{"formula": "half-Heusler TiFeTe", "xc": "HSE06", "cell length a [Å]": 5.797}
{"formula": "MgZn2P2", "sg": "C2/m", "xc": "r²SCAN", "cell length a [Å]": 6.785, "lattice constant b [Å]": 3.917, "lattice parameter c [Å]": 6.480, "volumetric mass density [g cm⁻³]": 4.185, "mean nearest-neighbor separation [Å]": 2.471, "average distance from Mg to its 6 nearest neighbors [Å]": 2.757}
{"formula": "SrPt4P6", "sg": "C2/c, No. 15", "case": "La-for-Sr substitution, 1 of 4 replaced", "xc": "r²SCAN", "cell length a [Å]": 8.299, "lattice constant b [Å]": 8.027, "lattice parameter c [Å]": 11.50, "average distance from the impurity site to the 6 nearest atoms [Å]": 2.916, "ΔV_atom/V_atom [%]": 0.196}
{"formula": "Sr3CoIrO6", "sg": "R-3c, No. 167", "case": "Nb-for-Ir substitution, 1 of 4 replaced", "xc": "r²SCAN", "cell length a [Å]": 9.661, "lattice parameter c [Å]": 11.11, "average distance from the impurity site to the 6 nearest atoms [Å]": 1.994, "ΔV_atom/V_atom [%]": 1.772}
{"formula": "epsilon-gallium selenide", "case": "Cr-for-Ga substitution (site 1 of 2), 1 of 16 replaced", "xc": "r²SCAN+D3(BJ)", "cell length a [Å]": 3.769, "lattice parameter c [Å]": 15.88, "average distance from the impurity site to the 4 nearest atoms [Å]": 2.444, "ΔV_atom/V_atom [%]": -0.586}
{"formula": "Sc4As3Te", "sg": "P6_3/mmc, No. 194", "case": "P-for-As substitution (site 1 of 2), 1 of 18 replaced", "xc": "r²SCAN", "cell length a [Å]": 3.934, "lattice parameter c [Å]": 25.77, "average distance from the impurity site to the 6 nearest atoms [Å]": 2.678, "ΔV_atom/V_atom [%]": -0.338}
{"formula": "IrRh6Zn", "sg": "P4/mmm, No. 123", "xc": "r²SCAN", "cell length a [Å]": 3.801, "lattice parameter c [Å]": 7.615}
{"formula": "Ti4Ta4W3", "sg": "C2/m, No. 12", "xc": "r²SCAN", "cell length a [Å]": 29.11, "lattice constant b [Å]": 4.545, "lattice parameter c [Å]": 2.829, "volumetric mass density [g cm⁻³]": 13.06, "mean nearest-neighbor separation [Å]": 2.733, "lattice parameter β (conventional cell) [°]": 95.21}
{"formula": "rock-salt hafnium monoboride", "experiment": "a = 4.62 Å (NaCl type), density 12.8 g/cm³ (cubic)", "xc": "r²SCAN", "cell length a [Å]": 4.822, "volumetric mass density [g cm⁻³]": 11.21, "mean nearest-neighbor separation [Å]": 2.411, "average distance from B to its 6 nearest neighbors [Å]": 2.411}
{"formula": "Fe2Co5Ni", "sg": "I4/mmm, No. 139", "xc": "r²SCAN", "cell length a [Å]": 4.981, "lattice parameter c [Å]": 7.087}
{"formula": "BaGa2Ge2", "sg": "Cmcm, No. 63", "xc": "r²SCAN", "cell length a [Å]": 4.381, "lattice constant b [Å]": 10.82, "lattice parameter c [Å]": 10.20}
{"formula": "MoAl5", "sg": "R-3c", "case": "In substituting for Mo, 1 in 8", "xc": "r²SCAN", "cell length a [Å]": 4.912, "lattice parameter c [Å]": 26.61, "average distance from the impurity site to the 12 nearest atoms [Å]": 2.894, "ΔV_atom/V_atom [%]": 1.888}
{"formula": "LaScO3 (lanthanum scandate)", "sg": "P-6m2, No. 187", "case": "Ti-for-Sc substitution, 1 of 12 replaced", "xc": "r²SCAN", "cell length a [Å]": 5.972, "lattice parameter c [Å]": 2.997, "average distance from the impurity site to the 6 nearest atoms [Å]": 2.054, "ΔV_atom/V_atom [%]": -0.684}
{"formula": "Ti2FeIr2PdZn2", "sg": "P-4m2, No. 115", "xc": "r²SCAN", "cell length a [Å]": 4.233, "lattice parameter c [Å]": 6.120, "volumetric mass density [g cm⁻³]": 11.71, "mean nearest-neighbor separation [Å]": 2.585, "average distance from Zn to its 14 nearest neighbors [Å]": 2.785}
{"formula": "HfZr3Au2", "sg": "P4mm", "xc": "r²SCAN", "cell length a [Å]": 3.281, "lattice parameter c [Å]": 11.67, "volumetric mass density [g cm⁻³]": 11.18, "mean nearest-neighbor separation [Å]": 2.968, "shortest nearest-neighbor distance [Å]": 2.911}
{"formula": "Ca2MnI6", "case": "Te-for-I substitution in a sheet, 1 of 24 replaced", "xc": "r²SCAN", "cell length a [Å]": 7.628, "vertical distance between the top and bottom atoms [Å]": 3.510, "average distance from the impurity site to the 3 nearest atoms [Å]": 2.978, "per-atom area change ΔA/A0 [%]": 0.065}
{"formula": "Heusler Co2FeSi", "case": "Sb-for-Co substitution, 1 of 16 replaced", "xc": "r²SCAN", "cell length a [Å]": 5.679, "average distance from the impurity site to the 8 nearest atoms [Å]": 2.611, "ΔV_atom/V_atom [%]": 4.294}
{"formula": "1T-PtSe2", "sg": "P-3m1", "experiment": "a = 3.724, c = 5.062 Å (trigonal, C6)", "xc": "r²SCAN+rVV10", "cell length a [Å]": 3.730, "lattice parameter c [Å]": 5.256}
{"formula": "CoPtNi2", "sg": "I4/mmm, No. 139", "xc": "r²SCAN", "cell length a [Å]": 3.617, "lattice parameter c [Å]": 7.310}
{"formula": "CaRhF6", "sg": "R-3, No. 148", "case": "Sb-for-Ca substitution, 1 of 4 replaced", "xc": "r²SCAN", "cell length a [Å]": 5.245, "lattice parameter c [Å]": 14.66, "average distance from the impurity site to the 6 nearest atoms [Å]": 2.189, "ΔV_atom/V_atom [%]": 0.116}
{"formula": "SrNiAl2", "sg": "R-3m", "case": "Ga substituting for Al, 1 in 16", "xc": "r²SCAN", "cell length a [Å]": 4.190, "lattice parameter c [Å]": 17.25, "average distance from the impurity site to the 6 nearest atoms [Å]": 2.550, "ΔV_atom/V_atom [%]": -0.326}
{"formula": "orthorhombic yttrium indium oxide", "xc": "HSE06", "cell length a [Å]": 5.780, "lattice constant b [Å]": 8.145, "lattice parameter c [Å]": 5.471}
{"formula": "Zn2Sn2NAs3", "sg": "C2, No. 5", "case": "P-for-As substitution (site 1 of 2), 1 of 12 replaced", "xc": "r²SCAN", "cell length a [Å]": 12.33, "lattice constant b [Å]": 5.610, "lattice parameter c [Å]": 5.563, "average distance from the impurity site to the 4 nearest atoms [Å]": 2.523, "ΔV_atom/V_atom [%]": -0.687}
{"formula": "HfZr4Ag", "sg": "P4/mmm, No. 123", "xc": "r²SCAN", "cell length a [Å]": 3.193, "lattice parameter c [Å]": 12.99}